Simulation summary

Q: What does PET-OMAD-S+D3(BJ) (machine-learned potential) give for In6TeS5 (Cm)?
A: The V/N is 26 A^3/atom.

Q: What does r²SCAN give for BaSr2BPO3 (P63mc)?
A: The V/N is 20 A^3/atom.

Task: estimate the r2SCAN+rVV10 result for Mg4ScAg (P4/mmm).
Answer: electronic density of states near the Fermi level (within about 0.2 eV) 0.605 states/eV per atom

Task: estimate the r²SCAN result for K2NaRhI4Br2 (C2/m).
Answer: V/N 38 A^3/atom